First-principles data

[r²SCAN-D4//rev-vdW-DF2] gaseous CuC10H17N2 in the saturated vapor over solid Cu2(C10H17N2)2 (C10H17N2 has SMILES CC1(C)CC2CC(C)(C)[N-]C2=N1), molecular crystal, space group Pbca, 4 formula units per primitive cell (remark: the same calculation in rev-vdW-DF2 missed its lab check on differences between like compounds; melting and decomposition are ignored; this method overstates metal-organics' vapor pressures, on average over tenfold): mole fraction (at the temperature where the vapor pressure is 1 Torr) = 2.3e-23
[PBE0-D4//rev-vdW-DF2] gaseous Cd2Cl4 in the saturated vapor over solid CdCl2, layered structure, space group R-3m, 1 formula unit per primitive cell (remark: the same calculation in rev-vdW-DF2 missed its lab check on differences between like compounds; melting and decomposition are ignored): mole fraction (at the temperature where the vapor pressure is 1 Torr) = 0.0039
[PBE0-D4//rev-vdW-DF2] gaseous AlC6H16NO in the saturated vapor over solid Al2(C4H10NO)2(Me)4 (C4H10NO has SMILES CNCCC[O-]), molecular crystal, space group P21/c, 2 formula units per primitive cell (remark: the same calculation in rev-vdW-DF2 missed its lab check on differences between like compounds; melting and decomposition are ignored; this method overstates metal-organics' vapor pressures, on average over tenfold): mole fraction (at the temperature where the vapor pressure is 1 Torr) = 0.36
[r²SCAN+rVV10//rev-vdW-DF2] gaseous AlC4H12N in the saturated vapor over solid Al2(NEt2)2H4, molecular crystal, space group P21/c, 2 formula units per primitive cell (remark: the same calculation in rev-vdW-DF2 missed its lab check on differences between like compounds; melting and decomposition are ignored; a very soft mode may overstate the entropy and pressure): mole fraction (at the temperature where the vapor pressure is 1 Torr) = 6.3e-12
[PBE0-D4//rev-vdW-DF2] gaseous Hf2(C6H18N4Si)2(NMe2)4 in the saturated vapor over solid Hf2(C6H18N4Si)2(NMe2)4 (C6H18N4Si has SMILES CN(C)[Si]([N-2])(N(C)C)N(C)C), molecular crystal, space group P21/c, 2 formula units per primitive cell (remark: the same calculation in rev-vdW-DF2 missed its lab check on differences between like compounds; melting and decomposition are ignored; this method overstates metal-organics' vapor pressures, on average over tenfold): mole fraction (at the temperature where the vapor pressure is 1 Torr) = 1
[r²SCAN-D4//rev-vdW-DF2] gaseous ZnCl2 in the saturated vapor over solid ZnCl2, framework structure, space group I-42d, 2 formula units per primitive cell (remark: the same calculation in rev-vdW-DF2 missed its lab check on differences between like compounds; melting and decomposition are ignored): mole fraction (at the temperature where the vapor pressure is 1 Torr) = 0.98
[r²SCAN-D4//rev-vdW-DF2] gaseous CuC5F6HN2 in the saturated vapor over solid Cu3(C5HF6N2)3 (C5HF6N2 has SMILES FC(F)(F)c1cc(C(F)(F)F)[n-]n1), molecular crystal, space group P-1, 2 formula units per primitive cell (remark: the same calculation in rev-vdW-DF2 missed its lab check on differences between like compounds; melting and decomposition are ignored; this method overstates metal-organics' vapor pressures, on average over tenfold; a very soft mode may overstate the entropy and pressure): mole fraction (at the temperature where the vapor pressure is 1 Torr) = 2.4e-20
[r²SCAN+rVV10//rev-vdW-DF2] gaseous NbF5 in the saturated vapor over solid Nb4F20, molecular crystal, space group C2/m, 1 formula unit per primitive cell (remark: the same calculation in rev-vdW-DF2 missed its lab check on differences between like compounds; melting and decomposition are ignored): mole fraction (at the temperature where the vapor pressure is 1 Torr) = 0.86
[rev-vdW-DF2] gaseous CrO2F2 in the saturated vapor over solid CrO2F2, layered structure, space group P21/c, 4 formula units per primitive cell (remark: this method missed its lab check on differences between like compounds; melting and decomposition are ignored; the volume may be wrong, to judge by measurements; the crystal's bond lengths may be wrong, to judge by measurements; this functional's sublimation energies depend on the pseudopotentials): mole fraction (at the temperature where the vapor pressure is 1 Torr) = 1
[r²SCAN+rVV10//rev-vdW-DF2] gaseous Al2(C4H7O3)2(Me)4 in the saturated vapor over solid Al2(C4H7O3)2(Me)4 (C4H7O3 has SMILES COC(=O)C(C)[O-]), molecular crystal, space group P21/c, 2 formula units per primitive cell, hypothetical packing copied from the Ga analogue (remark: the same calculation in rev-vdW-DF2 missed its lab check on differences between like compounds; melting and decomposition are ignored): mole fraction (at the temperature where the vapor pressure is 1 Torr) = 0.95
[rev-vdW-DF2] gaseous ZnC5H13NO in the saturated vapor over solid Zn4(dmae)4(Me)4, molecular crystal, space group P42/n, 2 formula units per primitive cell (remark: this method missed its lab check on differences between like compounds; melting and decomposition are ignored; this method overstates metal-organics' vapor pressures, on average over tenfold; this functional's sublimation energies depend on the pseudopotentials): mole fraction (at the temperature where the vapor pressure is 1 Torr) = 0.99
[r²SCAN+rVV10//rev-vdW-DF2] gaseous NbOCl3 in the saturated vapor over solid NbOCl3, chain structure, space group P-421m, 4 formula units per primitive cell (remark: the same calculation in rev-vdW-DF2 missed its lab check on differences between like compounds; melting and decomposition are ignored; the crystal's vibrations may need more k-points): mole fraction (at the temperature where the vapor pressure is 1 Torr) = 1
[r²SCAN-D4//rev-vdW-DF2] gaseous GaC5Cl2H11O2 in the saturated vapor over solid Ga2(mmp)2Cl4, molecular crystal, space group P21/c, 2 formula units per primitive cell (remark: the same calculation in rev-vdW-DF2 missed its lab check on differences between like compounds; melting and decomposition are ignored; this method overstates metal-organics' vapor pressures, on average over tenfold): mole fraction (at the temperature where the vapor pressure is 1 Torr) = 0.0013
[r²SCAN-D4//rev-vdW-DF2] gaseous WCl4S in the saturated vapor over solid W4Cl16S4, molecular crystal, space group P21/c, 2 formula units per primitive cell (remark: the same calculation in rev-vdW-DF2 missed its lab check on differences between like compounds; melting and decomposition are ignored): mole fraction (at the temperature where the vapor pressure is 1 Torr) = 1
[PBE0-D4//rev-vdW-DF2] gaseous Ga2(OtBu)6 in the saturated vapor over solid Ga2(OtBu)6, molecular crystal, space group P-1, 1 formula unit per primitive cell, hypothetical packing copied from the In analogue, an ordered model of a disordered crystal (remark: the same calculation in rev-vdW-DF2 missed its lab check on differences between like compounds; melting and decomposition are ignored; this method overstates metal-organics' vapor pressures, on average over tenfold): mole fraction (at the temperature where the vapor pressure is 1 Torr) = 1
[PBE0-D4//rev-vdW-DF2] gaseous GaC3Cl2H9OSi in the saturated vapor over solid Ga2(OSiMe3)2Cl4, molecular crystal, space group P21/c, 2 formula units per primitive cell, hypothetical packing copied from the Al analogue (remark: the same calculation in rev-vdW-DF2 missed its lab check on differences between like compounds; melting and decomposition are ignored; this method overstates metal-organics' vapor pressures, on average over tenfold): mole fraction (at the temperature where the vapor pressure is 1 Torr) = 5e-11